Within r2SCAN+rVV10, K7US6 (space group R3) is found to have a NN U–S separation of 2.66 Å and a NN K–S separation of 3.02 Å.